First-principles data

amorphous Si3N4 slab terminated by NH2 (4.3 nm⁻²) and NH (4.3 nm⁻²), N atom (in a molecule with no bond to the surface; bonded to 2 C and Si; one of 2 alike) of intact adsorbed SiMe2(NMe2)2, coverage 0.86 per nm² by PBEsol ΔSCF on r²SCAN+rVV10 geometries (remark: its lab check passed, but had no case like this; one small patch, and a learned potential made the glass; the surface is metastable, as it has a lower form) => N 1s BE (vs. E_vac of the adsorbate-free surface, one-point calibration to experiment) 403.15 eV, ΔEB(N 1s) relative to the substrate line 1.99 eV
hydroxylated m-HfO2(-111) with terminal and bridging OH coverages of 2.3 and 2.3 nm⁻², N atom (in C6H19N3OTa; bonded to 2 C and Ta, and to Hf of the surface) of the adsorbed product of the step O-Ta(NMe2)4* + H2O → O-Ta(NMe2)3(OH)* + HNMe2 (earlier: Ta(NMe2)5 binds at O-H and loses NMe2 as HNMe2), coverage 0.76 per nm² by PBEsol ΔSCF on r²SCAN+rVV10 geometries (remark: its lab check passed, but had no case like this; the product may have lower forms) => N 1s BE (vs. E_vac of the adsorbate-free surface, one-point calibration to experiment) 403.38 eV